Calculated properties

With DFT-HSE06, we obtain for oxygen-site nitrogen complexed with a vacancy on the oxygen sublattice (NO–VO) in hafnon (hafnium(IV) silicate) (charge 0, spin 1/2, about Cs symmetry, nucleus: Hf with 7 O at 2.04 to 2.23 Å, 3.71 Å from the atom with the most spin) (remark: this charge is never the stable one; the isotropic part lacks core polarization) a hafnium-177 hyperfine interaction tensor eigenvalue closest to zero of 38.6 MHz, an intermediate-magnitude principal value of the ¹⁷⁷Hf hyperfine tensor of 40.9 MHz and a largest-magnitude principal value of the ¹⁷⁷Hf hyperfine tensor of 57.5 MHz.
Calculations on boron at the Σ5 (310)[001] symmetric tilt grain boundary in fcc copper (area per solute atom of 0.81 nm²) with RPBE (remark: the same calculation in r2SCAN missed its lab check) yield an E_seg at the most stable segregation site, relative to an interstitial site in bulk Cu (negative if bound) of -1.30 eV.
Calculations on tin at a substitutional site complexed with hydrogen at an interstitial site (Sn(Ge)–H(i)) in diamond-cubic germanium (μ_tot(q = +1) = 0 μB, μ_tot(q = 0) = 1 μB, q = +1 in a metastable atomic configuration) with HISS + one-dimensional multiphonon theory with HSE06 coupling (remark: one charge is never the lowest (negative U); the pair isn't bound at some charges; one charge would lose its carrier to a band; such values missed their lab check badly, and real capture can be far faster) yield a direct MPE hole capture cross section at 300 K (initial charge 0) of 2.7e-15 cm².
With PBEsol ΔSCF on r²SCAN geometries, we obtain for an O atom (bonded to 3 Hf at 2.04 to 2.14 Å; 4.7 Å into the monoclinic HfO2(001) from the electrode's outer plane) in a stack of monoclinic HfO2(001) film with TaC(001) top and bottom electrodes (remark: atoms' shifts narrowly missed their lab check; one small model of the interface; the shift's zero is unsure by a few tenths of an eV) an O 1s binding energy shift relative to the average in monoclinic HfO2(001) at 3 to 5.5 Å from the metal of -0.02 eV, an O 1s core-level shift in the initial-state approximation, relative to the average for atoms 3 to 5.5 Å from the metal in monoclinic HfO2(001) of -0.01 eV and a core-hole screening contribution to the O 1s binding-energy shift, referenced to the mean line in monoclinic HfO2(001) between 3 and 5.5 Å from the metal of -0.01 eV.
With PBEsol + Landauer transport, we obtain for interstitial O at the Σ5(210)[001] STGB in CsCl-type RuAl (solute coverage 0.84 atoms/nm²) (remark: the same calculation in r2SCAN missed its lab check on pure metals' clean boundaries; may not be converged) a solute-induced increase in specific grain boundary resistance of -0.030 fΩ m², a resistance–area product (RA) of 1.67 fΩ m², a 1 − T̄ (T̄ = mean electron transmission probability) of 69.1 % and a Landauer conductance per unit area of 0.4133 ×10¹⁵ S/m².
With CCSD(T)//PBE0-D3(BJ), we obtain for the gas-phase reaction Ge2H6 → GeH2(GeH3) + H a bond dissociation energy at 298 K (as an enthalpy) of 346.8 kJ mol⁻¹.
Calculations on gaseous MoO2Cl2(OH2) (name: aquadichlorodioxomolybdenum) with ωB97M-V//ωB97X-D3(BJ) yield a weight of O-centered 2p orbitals in the vertical-ionization hole orbital of 95 % and an RMS radius of the vertically ionized orbital of 1.6 angstrom.
With r²SCAN+rVV10, we obtain for the etch step SOCl2(g) → Cl (on 1 Ti) + SOCl (on 1 O and 1 Ti) (SOCl2 breaking its S-Cl bond) on bare anatase TiO2(101) slab (supercell cross-section 1.16 nm²) (remark: not checked against measurements) an Ea (from the adsorbed state) of 0.43 eV, a barrier height relative to the separated reactants of -0.40 eV, a back-reaction barrier of 0.94 eV and an overall reaction barrier, taken as the greatest climb from any state to one after it of 0.43 eV.
With HSE06 ΔSCF on r²SCAN+rVV10 geometries, we obtain for a Ta atom (in C8H24N4Ta; bonded to 4 N, and to O of the surface) of the adsorbed product of the step O-H* + Ta(NMe2)5 → O-Ta(NMe2)4* + HNMe2 on α-cristobalite SiO2(101) with 4.9 single silanols per nm² (coverage 0.61 per nm²) (remark: its lab check passed, but had no case like this; its calibration, in a metal, may not carry over; the product may have lower forms; less sure for a transition metal in a compound) a BE(Ta 4f7/2) relative to E_vac of the surface prior to adsorption (single-line experimental calibration) of 30.26 eV.
Calculations on the gas-phase dissociation As2H4⁺ → AsH2⁺ + AsH2 (parent molecule: diarsane) with ωB97M-V//ωB97X-D3(BJ) (remark: not checked against measurements) yield a fragmentation energy at 0 K of 2.53 eV.
Calculations on Na interstitial in a-MgAl2O4 (q = +1, average of the lowest-energy sites of the cells) with DFT-r2SCAN (remark: a learned potential made the glass) yield a Bader charge of Na of 0.88 e and a total magnetic moment of 0 μB.
With HSE06 on r²SCAN geometries, we obtain for an extra K atom in silicon-rich hydrogenated amorphous silicon nitride (SiN:H) with 13% H (Fermi level at mid-gap) (remark: not checked against measurements; the glass is a bond-switching model) a q of the most stable charge state of 1 e.